First-principles data

rubidium hexachloroplatinate(IV) (space group Fm-3m, no. 225), Li_i, optimal growth conditions for forming the defect / r²SCAN+rVV10 with HSE06 band edges (remark: further charges may be stable) / formation energy (EF = Eg/2) 0.24 eV
Hf3O8Sr2 (space group C2/m, no. 12), Cl_O, Wyckoff 4i, x = 0.4, y = 0, z = 0.54, growth conditions giving the defect its lowest formation energy / r²SCAN with HSE06 band edges (remark: further charges may be stable) / formation energy (EF = Eg/2) -0.40 eV
rhombohedral barium titanium oxide, Fe_Ba, optimal growth conditions for forming the defect / r²SCAN with HSE06 band edges (remark: further charges may be stable) / formation energy (EF = Eg/2) 1.19 eV
ordered Mg0.5Zn0.5O (space group Pmc21, no. 26), F_O, Wyckoff site 2a, (x, y, z) = (0, 0.16, 0.62), atomic chemical potentials minimizing the defect formation energy / r²SCAN with HSE06 band edges / formation energy (EF = Eg/2) -0.28 eV
Cu2GeMgTe4 (space group I-42m, no. 121), Sb_Ge, optimal growth conditions for forming the defect / r²SCAN+rVV10 with HSE06 band edges / formation energy (EF = Eg/2) 0.96 eV
ZnPtF6 (space group R-3), F vacancy, in the growth that favours it most / r²SCAN with HSE06 band edges / formation energy (EF = Eg/2) 1.53 eV
α-silver antimony disulfide (space group C2/c, no. 15), Ag_Sb, optimal growth conditions for forming the defect / r²SCAN with HSE06 band edges (remark: further charges may be stable) / formation energy (EF = Eg/2) 0.64 eV
Mg2O3Zn (space group P-3m1, no. 164), V_Mg, optimal growth conditions for forming the defect / r²SCAN with HSE06 band edges / formation energy (EF = Eg/2) 1.05 eV
hafnium disulphide (space group R-3m, no. 166), P_S, 6c site (0, 0, 0.38), most favorable growth conditions for this defect / r²SCAN+rVV10 with HSE06 band edges / formation energy (EF = Eg/2) 1.68 eV
Be3Se4Zn (space group P-43m, no. 215), Be_i, optimal growth conditions for forming the defect / r²SCAN with HSE06 band edges / formation energy (EF = Eg/2) 2.81 eV
BNaO8S2 (space group P2/c, no. 13), Ca_Na, optimal growth conditions for forming the defect / r²SCAN with HSE06 band edges / formation energy (EF = Eg/2) 1.69 eV
AgCaP (space group P-62m, no. 189), S_P, Wyckoff position 2d (1/3, 2/3, 0.5), most favorable growth conditions for the defect / r²SCAN with HSE06 band edges / formation energy (EF = Eg/2) 1.52 eV
rhombohedral bismuth iodide (space group R-3, no. 148), F_I, Δμ from equilibrium with the host's decomposition products / r²SCAN+rVV10 with HSE06 band edges / formation energy (EF = Eg/2) 0.62 eV
Au2F8Zn (space group P21/c, no. 14), S_F, 4e position (0.44, 0.7, 0.28), grown under conditions most conducive to this defect / r²SCAN with HSE06 band edges / formation energy (EF = Eg/2) 5.10 eV
B4Ba2O11Sc2 (space group C2/c, no. 15), Si_B, 8f site at (0.05, 0.33, 0.91), most favorable growth conditions for the defect / r²SCAN with HSE06 band edges (remark: further charges may be stable) / formation energy (EF = Eg/2) 0.43 eV
BiSiTe3 (space group P-31m, no. 162), I_Te, optimal growth conditions for forming the defect / r²SCAN+rVV10 with HSE06 band edges / formation energy (EF = Eg/2) 1.15 eV